Mo-Ir compound MoIr in P4/mmm, (1 1 0) surface, 9.7 Å film by r2SCAN+SOC → theoretical E$_{gap}$ 0.0 eV; vs measured: bulk MoIr (Pmma): band gap 0 eV (a metal, no gap)
rhodium gallium germanide (Rh$_2$Ga$_2$Ge) in P$\bar{3}$m1, (10$\bar{1}$0) surface, 10.7 Å film by DFT-HSE06 → theoretical E$_{gap}$ 0.0 eV